formula & space group & system & method & remark & result \\
\hline
a 6-atom Mo cluster on bare monoclinic HfO2(-111) & - & lowest form found, unreacted with the surface & r2SCAN+rVV10 & this method missed its lab check & excess energy per atom relative to the bulk metal 2.29 eV; per-atom atomisation energy of the adsorbed cluster into gas-phase atoms, leaving the clean slab 3.70 eV; fragmentation energy, N → 4 + 2 atoms, both fragments adsorbed 3.25 eV; fragmentation energy, N → 3 + 3 atoms, both fragments adsorbed 3.64 eV \\
Ru(acac)2(CO)2 adsorbed on Ru(0001) precovered with 15.7 Si per nm² & - & 1.59 nm² cell, acac: acetylacetonate & RPBE//rev-vdW-DF2 & the same calculation in rev-vdW-DF2 missed its lab check on clean surfaces; the search may have missed a lower arrangement of the layer; it binds differently on the clean surface & change in adsorption energy relative to the clean surface (positive = weaker binding) 0.16 eV \\
pseudomorphic vanadium on copper (100) & - & 3 ML film & r2SCAN+rVV10 & - & electron work function 5.04 eV; d$_{min}$(first layer–Cu_sub) 2.65 angstrom; Bader charge per atom in the first layer 0.30 e; top-layer spin magnetic moment per atom (Hirshfeld, absolute value) 0.00 μB; d-band center of the top layer relative to the Fermi level 0.76 eV \\
Σ73 (1 1 12)[1-10] symmetric tilt grain boundary in bcc Mo & - & - & RPBE & not checked against measurements; may depend on the cell's size & separation work 4.59 J m-2 \\
Cu3 Sn1 & P6$_3$/mmc, #194 & - & r2SCAN + spin-orbit coupling & not checked against measurements & G/A (ballistic) across (0001) 0.714 ×10¹⁵ S/m²; G/A (ballistic) across (10$\bar{1}$0) 0.734 ×10¹⁵ S/m²; G/A (ballistic) across (11$\bar{2}$0) 0.753 ×10¹⁵ S/m²; G/A (ballistic) across (10$\bar{1}$1) 0.764 ×10¹⁵ S/m²; orientation-averaged ballistic conductance per unit area 0.753 ×10¹⁵ S/m² \\
BAs & F-43m & Frank partial of interstitial type, Burgers vector 1/3⟨111⟩, line along ⟨110⟩, fault plane (111), lowest core structure found, dipole array with cores 17 Å apart & r2SCAN & not checked against measurements & elastic energy prefactor Kb²/(4π) of the dislocation line 0.612 eV/Å; average excess volume per unit length of the As-core and B-core dislocations 3.2 Å³/Å \\
F⁻-induced Si–O bond scission in Si(OSiH$_3$)(CH$_3$)$_2$–OSiH$_3$ (low-k SiCOH cluster model) in aqueous solution & - & 3 more waters included explicitly, 1 mol dm⁻³ etchant, proceeds directly with no adduct & r2SCAN-D4/SMD//B3LYP-D4 & this method missed its lab check; a lower path may exist & activation free energy at 25 °C (largest rise from the reactants or any earlier minimum) 116.0 kJ/mol; log10 of the per-bond transition state theory rate in s⁻¹ at 25 °C in 1 M etchant -7.5 \\
CrB-type yttrium monosilicide & - & r2SCAN-relaxed structure, c < a < b & r2SCAN & - & G/A (ballistic) across (111) 0.518 ×10¹⁵ S/m² \\
gas-phase reaction Ru(C2H5)Cp(CO) + SiH(OSiH3)3 → RuH(Si(OSiH3)3)(C2H5)Cp(CO) & - & second reactant: a molecular model of a hydride; surface modeled: silica & r2SCAN-D4//ωB97X-D3(BJ) & not checked against measurements; the bond is only partly broken in the product & 298 K reaction enthalpy -117.5 kJ/mol \\
low-density a-InGaZnO$_4$ (ρ = 5.24 g/cm³) & - & O atom (neighbours Ga at 1.84 Å (which has 4 O), In at 2.11 Å (5 O), In at 2.12 Å (4 O); 2.98 Å from the defect) at an O vacancy (charge +2; the missing O was bonded to 2 In and 2 Zn; nearest metals Zn at 2.3 Å, In at 2.5 Å, Zn at 3.1 Å, Ga at 3.3 Å and In at 3.3 Å) & r2SCAN ΔSCF & not checked against measurements; a learned potential made the glass; without the cell's charged background, about 0.2 eV higher per unit of positive charge & O 1s chemical shift in binding energy, referenced to the average of all O sites in the defect-free film 0.76 eV \\
O8 Ta3 & Pmma, #51 & - & RPBE//rev-vdW-DF2 & not checked against measurements; open d shells are described poorly without a U & harmonic formation enthalpy at 298 K relative to solid Ta and gaseous O$_2$ at 1 bar -2.477 eV/atom \\
SnF$_3$Br → SnF$_2$Br + F (gas phase) & - & - & CCSD(T)//ωB97X-D3(BJ) & not checked against measurements & 0 K bond dissociation energy 4.68 eV \\
inward hopping of N at the Si termination of TaSi$_2$(10$\bar{1}$2) & - & 1.0 × 10¹⁴ N atoms/cm², migration from the most favorable site no deeper than 2.15 Å to the most favorable one 2.15–4.3 Å deep & r2SCAN+rVV10 on rescaled rev-vdW-DF2 geometries & not checked against measurements; the saddle leads to a state with a displaced host atom & overall classical barrier height (ZPE excluded) 1.39 eV \\
initially bare rutile TiO2(110), after adsorbing 3.5 HCl per nm² & - & removal of one surface atom as H2O(g), 1.15 nm² cell & r2SCAN+rVV10 & not checked against measurements; a rebuilt layer, which a real surface needn't reach; an upper bound; sensitive to the slab's thickness & removal energy at the easiest site found, with any ligands taken from the surface 1.47 eV \\
Ga$_2$O$_3$ with an amorphous structure & - & O atom (bonded to 3 Ga; 3.24 Å from the defect) at an O vacancy (charge 0; the missing O was bonded to 3 Ga; nearest metals Ga at 1.5 Å, Ga at 1.7 Å, Ga at 2.2 Å, Ga at 3.3 Å and Ga at 3.5 Å) & HSE06 on r2SCAN geometries & such values missed their lab check; a learned potential made the glass & ¹⁷O quadrupole coupling constant (C_Q) 6.70 MHz \\
(211) boundary between twin-related β-Sn grains & - & - & RPBE & the same calculation in r2SCAN missed its lab check; a lower structure may exist; may depend on the cell's size; sensitive to the k-points & grain boundary energy 0.079 J m-2 \\
pair of neutral Si and Lu atoms in vacuum & - & lowest state found, referenced to the free atoms & scalar-relativistic CCSD(T) & not checked against measurements & E$_{int}$ at R = 1.8 Å 2.813 eV; E$_{int}$ at R = 2 Å 0.147 eV; E$_{int}$ at R = 2.2 Å -1.464 eV \\
the gas-phase reaction H2O + Si(CH3)(OSiH3)3 → CH4 + Si(OH)(OSiH3)3 & - & second reactant: a molecular model of a methyl; surface modeled: a low-k organosilicate & ωB97X-D3(BJ) & - & length of the reacting H–O bond in the first reactant 0.96 angstrom; Mayer bond order of the reacting H-O bond in the first reactant 1.00; R_Si–C (reacting bond in reactant 2) 1.84 angstrom; Si–C Mayer bond order in the second reactant (reacting bond) 1.22; reaction-site Si charge in the second reactant from Hirshfeld population analysis 0.57 e \\
ditungsten nitride & I4$_1$/amd, #141 & titanium interstitial & optB86b-vdW on r2SCAN geometries & not checked against measurements; the host's order may not be its lowest; a lower, disordered structure isn't counted; it pushes an atom of W off its site & E$_{sol}$(Ti) vs. bulk Ti 5.00 eV \\
a-SiO$_2$ (4.1 OH/nm²) & - & reaction O-H* + HfCp(NMe2)3 → O-Hf(C5H5)(NMe2)2* + HNMe2 (HfCp(NMe2)3 = (cyclopentadienyl)tris(dimethylamido)hafnium) at a full inhibitor layer of bis(dimethylamino)dimethylsilane (bound by SiMe2(NMe2)2 + H* → SiC4H12N* + C2H7N; 2.1 per nm²), less one molecule per cell,, in-plane cell area 1.45 nm², pressure of the gas 10 Pa & transition-state theory on HSE06-D3(BJ)//r2SCAN+rVV10 & not checked against measurements; one patch of a glass that a learned potential made; the reference layer relaxed to a lower form; the slab has a lower form; with estimated vibrations & Arrhenius activation energy at 250 °C, relative to the adsorbed state 0.10 eV; log10 of the first-order rate constant for reaction of the adsorbed species, in s⁻¹, at 250 °C 11.4; log10 of the rate constant of the reverse reaction in s⁻¹ at 250 °C 5.4; log10 of the probability of reaction per gas-surface collision at 250 °C -0.2 \\
carbon & Fd$\bar{3}$m, #227 & constant hydrostatic P = 4 GPa, tension ∥ [100], other σ$_{ij}$ relaxed, σ and ε referenced to the state under P alone & r2SCAN & - & lateral strain normal to both the tensile axis and [010] at 30% elongation 1.2 % \\
Co interstitial in hydrogenated amorphous silicon nitride (a-SiN:H, 20 at.% H) & - & -1 charge state, Fermi level at the middle of the gap, averaged over supercells using the most stable site in each & PBEsol on r2SCAN geometries & not checked against measurements; the glass is a bond-switching model; this method may prefer other sites & insertion energy relative to bulk Co 1.53 eV; E$_{sol}$ (ref. free Co atom) -4.29 eV \\
Σ17 (410)/[001] symmetrical tilt grain boundary in fcc rhodium & - & - & r2SCAN & this method missed its lab check & grain boundary energy 1.667 J m-2; ΔV/A 0.33 angstrom \\
organosilicate glass (SiCOH) with CH3/Si = 2/3 (Si$_{27}$C$_{18}$O$_{45}$H$_{54}$ model) & - & reaction Si-CH3 + H2O → Si-OH + CH4 of one molecule with one Si-CH3 bond, for one representative 1.83 Å Si–C bond, attacked Si coordinated by 3 O and 1 C, leaving C by 3 H and 1 Si, at 108°, 111° and 113° to the breaking bond & PBE0-D3(BJ) on r2SCAN+rVV10 geometries & not checked against measurements; the glass is a bond-switching model & energy of the pre-reaction complex relative to the gas-phase molecule and the bare glass -0.40 eV \\